Calculated properties

formula	space group	system	method	remark	result
wurtzite GaN with Sr on 4.17% of the cation sites and Ge on 4.17% of the cation sites	-	stress-free, one quasi-random Ga44Sr2Ge2N48 cell, single domain	DFT-LDA	the same calculation in r2SCAN+rVV10 missed its lab check	d33 3.0 pm/V; d31 -1.6 pm/V; d15 -3.9 pm/V; effective piezoelectric coefficient d33,f of a clamped film along c 2.15 pm/V
cubic lanthanum oxide	-	S substitutional on O	r2SCAN meta-GGA	-	Bader charge of the S atom in charge state +6 2.56 e; Bader charge of the S atom in charge state +2 -0.27 e; Bader charge of the S atom in charge state 0 -1.29 e; Bader charge of the S atom in charge state -1 -1.30 e
adsorbate-free Ni(111) surface	-	ordered monolayer of the amine C6H7N (R-NH2 → RNH2*, R = phenyl), 3.21 molecules per nm², 1 per cell	rev-vdW-DF2	this kind of calculation missed its lab check	film thickness from the topmost atom of the uncoated substrate to the topmost atom of the monolayer, ignoring hydrogen 5.0 Å
β-Si3N4(0001) with 6.0 F and 6.0 NH per nm²	-	Al atom (bonded to O and 2 C, and to F of the surface) of intact adsorbed AlMe2(OiPr), coverage 0.67 per nm²	r2SCAN+rVV10	at best metastable, as a reacted form is lower	bonded Al–O distance 1.74 Å; minimum bond distance r_min(Al–C) 1.95 Å; maximum Al–C bond length 1.96 Å; Al–F(surf) bond length 1.98 Å; vertical distance above the highest heavy atom of the adsorbate-free surface 1.9 Å
amorphous mixed oxide of indium, gallium and zinc in the atomic proportions 10:1:1	-	O atom (neighbours Ga at 1.87 Å (which has 4 O), Zn at 2.07 Å (5 O), In at 2.18 Å (5 O), In at 2.18 Å (6 O)), defect-free, quenched sample 5, 1 eV broadening, energy scale calibrated to ZnO's measured peak	r2SCAN with half a core hole	not checked against measurements; a learned potential made the glass	σ_peak (O K-edge absorption, 1st of 3 peaks) 1.24 Mb; O K-edge absorption cross section at the 2nd of 3 peaks 0.45 Mb; O K-edge XAS peak height (absolute cross section, 3rd of 3 peaks) 0.47 Mb
monoclinic ZrO2	P21/c	Mg on Zr's site next to Si on Zr's site, charge -1, spin 1/2, about C1 symmetry	r2SCAN on HSE06 geometries	this charge is never the stable one	total magnesium spin population 0.00 electrons; total oxygen spin population 1.03 electrons; total silicon spin population 0.00 electrons; total zirconium spin population -0.04 electrons
Al(iPr-amd)(CH3)2* → Al(CH3)2* + iPr-amd* over Al-terminated NiAl(100)	-	iPr-amd: N,N'-diisopropylacetamidinate	optB88-vdW//rev-vdW-DF2	the same calculation in rev-vdW-DF2 missed its lab check	Ea from the adsorbed reactant 0.59 eV; apparent activation energy relative to the gas-phase reactant -1.75 eV
a-In-Zn-O (cation ratio In:Zn = 5:1)	-	In atom (bonded to 6 O; 3.89 Å from the defect) at interstitial H (charge -1; as a hydroxyl; nearest metals In at 2.6 Å, In at 2.7 Å, In at 2.7 Å, In at 3.0 Å and In at 3.1 Å)	r2SCAN meta-GGA	not checked against measurements; a learned potential made the glass; it may ionize in a larger cell; metals trap two of the electrons, and in HSE06 such forms are almost never as stable as charge +1; includes a lasting rearrangement of the glass; without the cell's charged background, about 0.2 eV higher per unit of positive charge; with the core hole its sign may differ	initial-state In 1s core-level binding energy shift relative to the In average in the defect-free film -0.48 eV; initial-state indium 1s core-electron binding energy minus that of the same atom without the defect 0.02 eV
GaAlAs2 (P-4m2) with a substitutional Se concentration of 3.4×10²⁰/cm³ (1.56% of As lattice sites)	-	ordered alloy, periodic array of neutral dopants, at the undoped r2SCAN lattice, no spin-orbit coupling	r2SCAN meta-GGA	not checked against measurements	doping-induced valence band edge shift (aligned at the host cores) -0.031 eV; fraction of spectral weight preserved at the valence band edge 98 %; VBM weight on Se 0.5 %; CBM shift upon doping, with host-core alignment -0.044 eV; band-unfolding weight of the CBM state 97 %; fraction of the conduction band edge state on selenium 1.6 %
decomposition of surface-bound Rh(CH2CHCH2)(CO)2 to surface-bound Rh(CH2CHCH)(CO)2 and H on Rh(111) already carrying 9.9 H adatoms per nm²	-	1.01 nm² cell	harmonic transition-state theory on rev-vdW-DF2	this method missed its lab check on clean surfaces' barriers; the barrier may be too high, as the path starts above the reactants' lowest state; may be too fast, as any rise to the separated fragments isn't counted	log10 of the forward rate constant in s⁻¹ at 200 °C 1.0; log10 of the forward rate constant in s⁻¹ at 300 °C 2.8; log10 of the forward rate constant in s⁻¹ at 400 °C 4.1; log10(sr) at 300 °C, with sr the reactive sticking coefficient without blocking by the layer 0.0
(110) facet of MgF2	-	reaction Mg* + 2 F* + 2 CF3COOH(g) → Mg vacancy + Mg(CF3COO)2(g) + 2 HF(g) at a top Mg atom (originally bonded to 5 F), 1.58 nm² cell	HSE06-D3(BJ)//r2SCAN+rVV10	r2SCAN+rVV10 missed its lab check on which materials etch	overall ΔE per removed atom 5.00 eV
SiH3N(C(CH3)(NCH(CH3)2))(CH(CH3)2)(ads) on CoSi2(110) with Co/Si surface termination	-	-	r2SCAN+rVV10//rev-vdW-DF2	the same calculation in rev-vdW-DF2 missed its lab check; a lower, chelated state may have been missed; some starts fell apart, so it may be short-lived	E_ads (negative if bound) -0.99 eV
amorphous mixed oxide of indium, gallium and zinc in the atomic proportions 3:1:1	-	H atom (of a hydroxyl; nearest O at 0.979 and 1.78 Å; its O has In at 2.17 Å (which has 6 O), In at 2.18 Å (6 O)) at interstitial H (charge -1; as a hydroxyl; nearest metals Ga at 2.6 Å, Ga at 2.7 Å, In at 2.7 Å, In at 2.8 Å and In at 3.2 Å)	LAK on r2SCAN geometries	such values missed their lab check, which had only other elements; a learned potential made the glass; metals trap two of the electrons, and in HSE06 such forms are almost never as stable as charge +1	nuclear quadrupole coupling constant C_Q of ²H 0.245 MHz; EFG asymmetry parameter η 0.04
freestanding (010)-oriented Hf0.5Zr0.5O2 thin film 6 cation layers thick, cut from the ferroelectric orthorhombic Pca2_1 phase	-	polar axis c, Hf and Zr in alternate planes, with 1 NH3 taken up on each face per 27 Å² cell	r2SCAN on r2SCAN+rVV10 geometries	not checked against measurements; the bare film is only metastable	E_ads per NH3 on the clean slab (negative if exothermic) -1.523 eV
bare rutile TiO2(110)	-	reaction MeOH → OMe* + H* (dissociative adsorption), 1.15 nm² cell	rev-vdW-DF2//r2SCAN+rVV10	not checked against measurements; sensitive to the slab's thickness	E_ads before reaction (negative = bound) -1.21 eV; overall reaction energy, from the separated reactants to the product -1.35 eV
cadmium selenide	No. 216	(111) CTB, a rotation twin	HSE06 on r2SCAN geometries	-	electron potential-energy step across the fault, towards the cation face 0.028 eV
Si(CH3)2* dissociation into SiCH3* and CH3* on Pt(111)	-	-	harmonic transition-state theory on rev-vdW-DF2	this method missed its lab check on barriers	log10 of the forward rate constant in s⁻¹ at 200 °C 8.1; log10 of the forward rate constant in s⁻¹ at 300 °C 8.7; log10 of the forward rate constant in s⁻¹ at 400 °C 9.2; log10(k_rev/s⁻¹) at 300 °C, per site at unit coverages 4.5
As dangling bond (backed by one Al, one Ga and one In) with added Br near the interface of Al2O3 on As-terminated In0.5Ga0.5As(001)	-	0.8 Å into the In0.5Ga0.5As from interface 2, the lower As-terminated (001) face of In0.5Ga0.5As against Al2O3	HSE06 hybrid DFT	one site in one model; the defect moves or rebonds away from this site; the site was built around H, so may be tight; a lower structure may be missing; the passivant doesn't stay bonded at the defect; not checked against measurements	bromine binding energy referenced to the free atom (Fermi energy at the In0.5Ga0.5As valence-band maximum, positive if favourable) 1.73 eV; Eb vs. free Br atom (EF = Ev + Eg/2 in In0.5Ga0.5As, > 0 if bound) 2.25 eV
cubic Y2O3	Ia-3	Hf on Y's site next to interstitial H, charge -1, spin 1/2, on the Y site with 6 O at a mean 2.28 Å, about C1 symmetry, nucleus: Y with 6 O at 2.27 to 2.36 Å, 3.81 Å from the atom with the most spin	DD-PBE0 on HSE06 geometries	-	atomic spin population (Voronoi partitioning) 0.129 electrons
C diffusion along the bcc-Mo Σ13 (431)[-111] symmetrical tilt grain boundary	-	-	DFT (PBEsol)	the same calculation in r2SCAN missed its lab check	diffusion barrier of interstitial C along [-111] 0.71 eV; diffusion barrier of interstitial C along [2-57] 1.85 eV
diffusion of the interstitial N along the coincidence interface of tetragonal WSi2(110) with Ti-terminated TiN(111)	-	matched at 4:9 surface cells, rotated by 0.2°, TiN strained by 1.2% and 0.4%	DFT (PBEsol)	the same calculation in r2SCAN missed its lab check; an idealized interface	segregation energy referenced to the identical defect in bulk WSi2 (negative values favor segregation) -3.56 eV
Si-doped polar orthorhombic (Pca2_1) Hf0.5Zr0.5O2 with Si on 6.25% of the cation sites and uncompensated vacancies on 1.56% of the O sites	-	stress-free, one quasi-random Hf15Zr15Si2O63 cell, uniform polarization reversal through the tetragonal structure	r2SCAN meta-GGA	not checked against measurements; the tetragonal structure is distorted	total energy change on polarization reversal with the dopant configuration frozen 32.8 meV per formula unit; half the switched polarization along c 40.9 μC/cm²
RuSi	Pm-3m	interstitial Mo	r2SCAN meta-GGA	not checked against measurements; it pushes an atom of Ru off its site	solution energy of Mo relative to bulk Mo 7.90 eV
subsurface interstitial C under the Si/Ti-terminated Ti5Si3(0001) surface	-	2.1 C atoms/nm², most stable site 2.15 to 4.3 Å deep	r2SCAN+rVV10 on rescaled rev-vdW-DF2 geometries	the same calculation in rev-vdW-DF2 missed its lab check on pure metals; the slab may have a lower magnetic state	E_abs (C reference: CH4(g) − 2 H2(g), exothermic if < 0) -1.11 eV; energy relative to the C adatom -2.12 eV
Zn at the Σ11 (113)[1-10] STGB of Al (fcc)	-	substituting for Al, 1.08 solute atoms per nm²	r2SCAN + Landauer transport	this method missed its lab check on pure metals' clean boundaries; may not be converged	impurity-induced excess boundary resistance (resistance × area) 0.009 fΩ m²; RA product 0.356 fΩ m²; R̄ 33.8 %; areal Landauer conductance 0.9500 ×10¹⁵ S/m²
a-InGaZnO4 at a low density of 4.75 g/cm³	-	O atom (of a hydroxyl; neighbours Ga at 1.87 Å (which has 4 O), In at 2.21 Å (6 O); H at 0.964 Å; 0.96 Å from the defect) at interstitial H (charge +1; as a hydroxyl; nearest metals Ga at 2.4 Å, In at 2.7 Å, Ga at 3.3 Å, Zn at 3.5 Å and Ga at 3.7 Å), 1 eV broadening, energy scale calibrated to ZnO's measured peak	r2SCAN with a full core hole	such values missed their lab check; a learned potential made the glass	oxygen K-edge photoabsorption onset (defined by σ reaching 0.25 Mb) 533.77 eV; spectral centroid Ec of the oxygen K-edge absorption in the range 528 to 548 eV 539.25 eV; oxygen K-edge absorption peak energy (1st of 2 peaks) 535.8 eV; E_peak (O K-edge XAS, 2nd of 2 peaks) 540.5 eV
amorphous SiO2 with 1.4 free OH per nm²	-	etch step (*O)3Si(OH) + H2O(g) + H2O(g) → (*O)2Si(OH)2 + *OH + H2O(g) (H2O breaking the Si-O back bond, with a second H2O as the proton's relay), at the Si that starts bonded to O at 1.62, O at 1.63, O at 1.65 and O at 1.66 Å, whose 1.66 Å bond breaks, 1.45 nm² cell	HSE06-D3(BJ)//r2SCAN+rVV10	one patch of a glass that a learned potential made; one site of one small amorphous model; the surface is metastable, as it has a lower form	lowest unoccupied energy level of the slab relative to vacuum after the reaction step and removal of any gaseous product -1.87 eV
an O vacancy with added 2 H near the interface of monoclinic HfO2(001) on amorphous SiO2	-	6.2 Å into the amorphous SiO2 from interface 1	HSE06 hybrid DFT	one site in one model; a metastable level; its depth differs with its charge; this method missed its lab check	thermodynamic transition level ε(+2/+1) referenced to the valence band maximum of monoclinic HfO2 3.92 eV; thermodynamic transition level ε(+1/0) referenced to the valence band maximum of monoclinic HfO2 0.50 eV
a free-standing (001) film of 6 cation layers cut from polar orthorhombic (Pca21) Hf0.5Zr0.5O2	-	polar axis c, Hf and Zr in alternate planes, 1×2 cell, with 2 × (OH⁻ added on the positive face and H⁺ added on the negative face), doped with 1 Be for Hf and 1 O vacancy per 53 Å² cell, dopants in the outermost cation layer at the polarization's negative face	PBEsol on r2SCAN+rVV10 geometries	not checked against measurements; includes a lasting rearrangement of the host; sensitive to the arrangement of H	ΔE_vac(doped) − ΔE_vac(undoped) with ΔE_vac taken as positive minus negative polar face -0.27 eV
Ni3Si	Pm-3m	Ag migration by the interstitial mechanism	r2SCAN meta-GGA	-	Bader charge of Ag in the lowest-energy configuration -0.12 e; magnetic moment of Ag in the lowest-energy state 0 Bohr magnetons; relaxation volume in the lowest-energy state 25.6 Å^3; shortest Ag-Ni distance in the lowest-energy state 2.54 Å; shortest Ag-Si distance in the lowest-energy state 2.62 Å
bare tetragonal SrTiO3(001), TiO2-ended	-	ordered monolayer of the alcohol C12H26O (R-OH → RO* + H*, R = dodecyl, H* on a surface anion), 3.3 molecules per nm², 1 per cell	rev-vdW-DF2	-	number of tail bonds in the gauche conformation 0 per cell; average number of bonds formed with the substrate 1 per molecule; molecule–substrate bond length d(O–Ti) 1.82 Å
Al(C2H5)I2* dissociating to Al(C2H5)I* + I* on Al/Cu-terminated η2-CuAl(001) (b < c < a)	-	-	optB88-vdW//rev-vdW-DF2	the same calculation in rev-vdW-DF2 missed its lab check	Ea from the adsorbed reactant 0.24 eV; apparent activation energy relative to the gas-phase reactant -2.18 eV